Calculated properties

With r²SCAN+rVV10, we obtain for tetragonal Br5 Cs2 F1 Ge1 in I4mm, No. 107 an ab-plane hole mass of 0.96 m_0.
Calculations on hexagonal La3 Li1 S7 Si1 in P6₃, No. 173 with r²SCAN yield an ab-plane hole mass of 2.7 m_0 and an effective mass of holes in the c direction of 0.36 m_0.
With r²SCAN+rVV10, we obtain for C7H8ClNO6 in P-1 a rigidity modulus of 6.9 GPa, a Young's modulus of elasticity of 18.3 GPa, a Poisson ratio of 0.32, a ρ of 1.83 g/cm^3, a bulk modulus B of 15.1 GPa and an elastic anisotropy index Aᵁ of 3.8.
Calculations on NaCl-type SnS with r²SCAN yield an imaginary dielectric function ε_2 (interband only) at 3 eV of 26 and an imaginary dielectric function ε_2 (interband only) at 5 eV of 6.4.
Calculations on monoclinic Au1 Mg2 Pd2 in C2/m, No. 12 with r²SCAN yield an imaginary dielectric function ε_2 (interband only) at 0.5 eV of 49, an imaginary dielectric function ε_2 (interband only) at 0.75 eV of 37, an imaginary dielectric function ε_2 (interband only) at 1 eV of 24, an imaginary dielectric function ε_2 (interband only) at 1.25 eV of 14, an imaginary dielectric function ε_2 (interband only) at 1.5 eV of 11 and an imaginary dielectric function ε_2 (interband only) at 2 eV of 8.5.
With r²SCAN, we obtain for Zr6FeGe2 in P-62m a volume of 19.9 A^3/atom.
Calculations on tetragonal Co2 Hf1 Ir2 Ta1 Zn2 in P4̄m2, No. 115 with r²SCAN yield a bulk modulus of 206 GPa.
Calculations on La4Mn3RuSi4 in P-4m2 with r²SCAN yield a rigidity modulus of 38.2 GPa, a Young's modulus of elasticity of 94.7 GPa, a Poisson ratio of 0.24, a ρ of 5.94 g/cm^3, a bulk modulus B of 57.2 GPa and an elastic anisotropy index Aᵁ of 1.1.